compound; symmetry; case; functional; remark; result
ordered MgS0.5Te0.5; P3m1; -; DFT-PBEsol; without LO-TO splitting; highest zone-center phonon frequency 344 cm⁻¹
BiSbTe3; C2/m; -; rVV10; -; volume 36 Å³ per atom
LaFe2Ga2; I4/mmm; -; DFT-HSE06; -; formation energy -0.3 eV per atom
Ru2GeAl; P4/mmm; in the Ru2GeSn lattice; DFT-PBEsol; -; "density of states within about 0.2 eV of the Fermi level 0.619 states/eV per atom; mean Fermi velocity 4.147 10⁵ m/s; Drude plasma energy (mean over directions) 6.103 eV; Drude plasma energy (in the basal plane) 6.241 eV; Drude plasma energy (along c) 5.818 eV; resistivity times mean free path, ρλ (mean over directions) 8.849 10⁻¹⁶ Ω m²"
Mg2CdSc6Hg3; Cmmm; -; AM05; -; density of states within about 0.4 eV of the Fermi level 1.024 states/eV per atom
Na2LiFe3O6; C2/m; -; DFT-HSE06; -; formation energy -1.8 eV per atom
GeSiC; P3m1; at 6 gigapascals; PET-OMat-S (machine-learned potential); without LO-TO splitting; highest zone-center phonon frequency 748 cm⁻¹
ZrNi4Ag; F-43m; +2.4% biaxial strain in (001), no Poisson relaxation; MVS; -; density of states within about 0.2 eV of the Fermi level 0.721 states/eV per atom
ordered Cd0.75Hg0.25S0.5Te0.5; P3m1; at 6 gigapascals; DFT-HSE06; -; calculated band gap 0.6 eV
SnPt2Se6; P-3m1; (0001) biaxial strain, ε = +1%; DFT (LDA); -; density of states within about 0.2 eV of the Fermi level 0.147 states/eV per atom
TiNiGe; Pnma; (001) biaxial strain, ε = -1.5%; AM05; -; "energy relative to the unstrained cell 6.079 meV/atom; mean in-plane stress, positive in tension -4.835 GPa"
WAlO4; Cmmm; (010) biaxial strain, ε = +1.2%; mBEEF; -; "density of states within about 0.2 eV of the Fermi level 0.174 states/eV per atom; energy relative to the unstrained cell 4.975 meV/atom; mean in-plane stress, positive in tension 7.024 GPa"
W3Te4; P63/m; ε = +3% along [1-100], all other strain components zero; DFT-PBEsol; -; "density of states within about 0.4 eV of the Fermi level 0.606 states/eV per atom; energy relative to the unstrained cell 6.632 meV/atom; uniaxial stress, positive in tension 2.833 GPa"
K2PbSe2O8; R-3m; -2.4% biaxial strain in (11-20), no Poisson relaxation; DFT-r2SCAN; -; "energy relative to the unstrained cell 6.508 meV/atom; mean in-plane stress, positive in tension -3.077 GPa"
Ti4CoAg; P4/mmm; -; WC; -; net magnetic moment 0.1 μB per atom
ordered Mg0.25Cd0.5Zn0.25Te; Pmm2; -; PBEsol+D3(BJ); doubtful: it includes the strain energy of another functional's geometry; formation energy -0.4 eV per atom
Ti4N3O; Cmmm; -; DFT-PBEsol; -; volume 9 Å³ per atom
In3Te; R-3m; -; DFT-r2SCAN; -; resistivity times mean free path, ρλ (along c) 13.36 10⁻¹⁶ Ω m²
BeHgS2; I-42d; -; MACE-MPA-0 (machine-learned potential); -; volume 19 Å³ per atom
Cs2SCl4IBr; I4mm; -; DFT-PBEsol; -; formation energy -1.1 eV per atom
ordered PbS0.8Te0.2; I-4m2; -; SCAN+rVV10; -; hole mass (harmonic mean over directions) 0.564 m_e
Mg2PtO4; Cmmm; -; DFT-HSE06; -; formation energy -1.9 eV per atom
Cd2Ge; Fm-3m; -; HISS; -; "elastic constant C44 23.48 GPa; Poisson's ratio (Hill average) 0.333; longitudinal speed of sound in a polycrystal 3.450 km/s; transverse speed of sound in a polycrystal 1.725 km/s; elastic Debye temperature 202.4 K"
Ru3Rh2Al5; P2/m; in the Ru3Ni2Al5 lattice; DFT-HSE06; -; calculated band gap 0.0 eV